1. tetragonal FeRh3Al2 (P4/mmm), uniaxial [100] strain of +1.5%: SevenNet-l3i5 (machine-learned potential) lowest optical phonon frequency at Γ (imaginary shown as negative) 85.83 1/cm
2. tetragonal HfTiZnIn (P4mm), +1.2% equibiaxial strain in (001): HSE06 lowest optical phonon frequency at Γ (imaginary shown as negative) 98.30 1/cm
3. hexagonal diamond Si (P63/mmc), +0.75% biaxial strain in the (0001) plane: PBEsol lowest optical phonon frequency at Γ (imaginary shown as negative) 94.54 1/cm, directionally averaged lattice thermal conductivity κ_L at 300 K 99.63 W/m·K, κ_lat ⊥ c at 300 K 103.3 W/m·K, lattice thermal conductivity κ_L along c at 300 K 92.37 W/m·K, mean κ_lat of the monoisotopic crystal at T = 300 K 104.2 W/m·K [lab value: unstrained Si (Fd-3m): thermal conductivity 1.57 W/(cm K) (rounded guide value); unstrained Si (diamond cubic, Fd-3m): thermal conductivity 150 W/(m K) (300 K); unstrained Si (fcc, Fd-3m): thermal conductivity 148 W/(m K) (298 K)]
4. tetragonal WRu3Al2 (P4/mmm), -1% equibiaxial strain in (100): HSE06 lowest optical phonon frequency at Γ (imaginary shown as negative) 112.3 1/cm
5. CsRbMg3SiAs4 (P2), +4.5% shear strain between [010] and [100]: r2SCAN lowest optical phonon frequency at Γ (imaginary shown as negative) 41.96 1/cm, average high-frequency dielectric constant 6.284, direction-averaged n(0) 2.507
6. tetragonal AuGa5Te8 (P-42m): r2SCAN lowest optical phonon frequency at Γ (imaginary shown as negative) 29.02 1/cm, directionally averaged lattice thermal conductivity κ_L at 300 K 1.472 W/m·K, κ_lat ⊥ c at 300 K 1.795 W/m·K
7. monoclinic YSc2GaN4 (Pm), in the unit cell of YIn2GaN4: SevenNet-0 (machine-learned potential) lowest optical phonon frequency at Γ (imaginary shown as negative) 114.2 1/cm
8. Cl (I4/m): rVV10 (remark: doubtful: two programs disagree under rVV10) lowest optical phonon frequency at Γ (imaginary shown as negative) -34.40 1/cm
9. tetragonal TiCo3Ga4 (P4/mmm), in the unit cell of MnCo3Ga4: PBEsol lowest optical phonon frequency at Γ (imaginary shown as negative) 101.5 1/cm
10. tetragonal CuIn3P2S2 (P-4m2): SevenNet-l3i5 (machine-learned potential) lowest optical phonon frequency at Γ (imaginary shown as negative) 57.23 1/cm
11. tetragonal PbSe2 (P4_2/mnm): r2SCAN lowest optical phonon frequency at Γ (imaginary shown as negative) -60.31 1/cm
12. tetragonal RuLiZn2 (P4/mmm): r2SCAN lowest optical phonon frequency at Γ (imaginary shown as negative) 116.8 1/cm, basal-plane resistivity due to electron-phonon scattering at 300 K 5.955 uOhm cm, phonon-limited electrical resistivity ρ_c at 300 K 10.92 uOhm cm, electron-phonon coupling constant λ 0.197, electron MFP at 300 K 16.56 nm